Calculated properties

DFT-PBEsol run on Hf2GeSi3N8 (Pm, monoclinic) finished: average distance from Ge to its 4 nearest neighbors = 1.840 Å, average distance from Hf to its 4 nearest neighbors = 2.033 Å
r²SCAN+SOC run on WTi3C4 (R-3m) finished: N(E) within ~0.4 eV of E_F = 0.260 states/eV per atom
PBE0@PBE run on LiAlO2 (P41212), (001) surface, 11.0 Å film finished: calculated minimum direct band gap = 6.319 eV
PBE+D3(BJ) run on 3R-TaS2, 2D form, 4L finished: cleaving energy = 0.57 J m-2
DFT-PBEsol run on TaSe4 (P4/mcc) (remark: doubtful: it includes the strain energy of another functional's geometry) finished: heat of formation = -0.53 eV/atom
DFT-PBEsol run on BaTe, (110)-cut slab, ≈10 Å thick, Ba → Ca substitution at the outermost Ba sites finished: ⟨d_NN⟩ = 3.179 Å, vertical distance between the top and bottom atoms = 7.128 Å, distance from a substituted site to the nearest host atom in the film = 3.054 Å
DFT (LDA) run on TiSnSSe3 (Pm, monoclinic) finished: N(E) within ~0.4 eV of E_F = 0.319 states/eV per atom
PET-OMAD-S (machine-learned potential) run on CuIn2 (C2/m, monoclinic), (010) slab, 8.6-Å-thick slab finished: surface energy γ = 0.56 J m-2
vdW-DF-cx run on WMoC (P21212, orthorhombic), (010) slab, 7.8-Å-thick slab finished: calculated VBM–CBM gap = 0.00 eV
HSE03 run on In2GaAlP4 (R3m), neutral Al-on-In antisite (site 2 of 2), 32-atom cell finished: calculated largest energy gap near the Fermi level = 1.617 eV, calculated gap between the highest occupied and lowest unoccupied levels = 1.617 eV [lab value: undoped Al0.25Ga0.25In0.5P (alloy, F-43m): band gap 2.25 eV (disordered alloy, at direct-indirect crossover composition)]
DFT-PBE run on ScAlSb2 (R3m, rhombohedral), neutral Sc-on-Al antisite defect (Sc_Al), pure-element reservoirs, 28-atom supercell finished: defect formation enthalpy ΔH_f = -0.60 eV
DFT (r2SCAN) run on NaLiTaNbO6 (R3, rhombohedral) finished: heat of formation = -2.87 eV/atom
DFT-PBEsol run on fcc Co, neutral Co self-interstitial (Co_i), supercell size: 27 atoms (remark: doubtful) finished: N(E) within ~0.4 eV of E_F = 1.107 states/eV per atom, M_tot per cell = 43.28 μB
DFT-PBE run on ZnTeO4 (Pnma, orthorhombic), (100) slab, 4.9-Å-thick slab finished: E_vac − E_F = 6.00 eV
RPBE+D3 run on Li4Au2GaPb (R3m, rhombohedral), In-for-Pb substitution (In_Pb), substituted fraction x = 1/4 (remark: doubtful: it includes the strain energy of another functional's geometry) finished: ΔE_sub = -0.53 eV
DFT-PBE run on baddeleyite-type TiO2 finished: heat of formation = -3.01 eV/atom [lab value: TiO2 (phase not stated): formation enthalpy -224.6 kcal/mol]
DFT-PBE run on BaCr2As2 (I4/mmm), Sr substituting for Ba, 1 in 5 finished: N(E) within ~0.4 eV of E_F = 0.648 states/eV per atom, M_tot per cell = 0.000 μB, maximum site-projected spin moment = 2.543 μB
DFT-PBE run on W3MoO12 (Pmm2, orthorhombic) finished: lattice parameter a = 5.342 Å, lattice constant b = 10.69 Å, lattice constant c = 4.031 Å
PET-MAD-S 1.6 (machine-learned potential) run on ZrTiCS (R3m, rhombohedral), (11-20) slab, 8.4-Å-thick slab finished: surface energy γ = 2.24 J m-2
MACE-MPA-0 (machine-learned potential) run on TiMoN2 (P-3m1, trigonal), neutral Ti-on-Mo antisite defect (Ti_Mo), (0001) biaxial strain ε = +0.5%, 36-atom cell, relative to the pure elements finished: defect formation enthalpy ΔH_f = -2.36 eV
DFT-PBEsol run on Ga4Sb3Bi (Pmm2, orthorhombic) finished: calculated VBM–CBM gap = 0.00 eV
PBE+D3(BJ) run on InCu7O4 (C2/m, monoclinic), neutral In-on-Cu antisite defect (In_Cu) (site 3 of 4), pure-element reservoirs, 24-atom supercell (remark: doubtful: it includes the strain energy of another functional's geometry) finished: defect formation enthalpy ΔH_f = -0.17 eV
rev-vdW-DF2 run on MoSeTe (P63mc, hexagonal), 2D form, 2L finished: cleaving energy = 0.43 J m-2
DFT-PBEsol run on LiIrGa2, (110)-cut slab, ≈8 Å thick, Li → Ag substitution at the outermost Li sites finished: E_vac − E_F = 4.67 eV
DFT (r2SCAN) run on wurtzite MgS, As-for-S substitution (As_S), 4.17% As-doped finished: lattice parameter a = 4.047 Å, lattice constant c = 6.422 Å, doped-site bond distance d_avg, averaged over the 4 nearest neighbours = 2.601 Å, per-atom volume change ΔV/V_0 = 0.894 %
DFT-PBEsol run on stannite-type Cu2CoSnS4, Cr-for-Co substitution (Cr_Co), substituted fraction x = 1/4 (remark: doubtful: the moment doesn't fit the electron count, so bands are partly filled on this k-mesh) finished: calculated gap between the highest occupied and lowest unoccupied levels = 0.000 eV
DFT-PBEsol run on Hf2CoNiPt2Si4 (Cm) finished: calculated density = 11.29 g/cm3, ⟨d_NN⟩ = 2.413 Å, lattice parameter a = 10.72 Å, lattice constant b = 3.788 Å, lattice constant c = 7.571 Å, angle between the a and c axes of the conventional cell = 110.7 °
DFT (LDA) run on 3C-SiC, neutral Si-on-C antisite defect (Si_C), 54-atom supercell, Si-rich conditions (remark: doubtful: it includes the strain energy of another functional's geometry) finished: defect formation enthalpy ΔH_f = 3.62 eV
DFT-PBE run on Ga3AlAs2Sb2 (P3m1, trigonal) (remark: doubtful) finished: polycrystalline shear modulus in the Voigt-Reuss-Hill approximation = 31.94 GPa, E_VRH = 79.86 GPa, elastic stiffness coefficient c11 = 99.44 GPa, elastic stiffness coefficient c12 = 35.28 GPa, elastic stiffness coefficient c13 = 23.03 GPa, elastic stiffness coefficient c33 = 117.5 GPa
DFT-PBEsol run on alpha-MoSi2 (I4/mmm), neutral O interstitial, 27-atom cell finished: max. displacement of host atoms = 0.260 Å
DFT (LDA) run on FeCoPtNi (Pmmm, orthorhombic), Au-for-Pt substitution (Au_Pt), biaxial ε_∥ = -1% on (001) ≡ {001}_tet, 25% Au finished: N(E) within ~0.4 eV of E_F = 0.905 states/eV per atom, spin polarisation of the electronic states near the Fermi level = -49.91 %, M_tot per cell = 21.67 μB, maximum site-projected spin moment = 2.885 μB
rev-vdW-DF2 run on Fe2SeTe (P4mm, tetragonal) finished: atomic volume = 19.4 Å3/atom